DFT results

Formula & Space group & Method & Highest zone-center phonon frequency of the computed cell [cm-1] \\
\hline
tetragonal ordered Al₀.₅In₀.₅N & No. 123 & PW91 & 615.5 \\
SeZn & - & PBE+D3(BJ) & 217.5 \\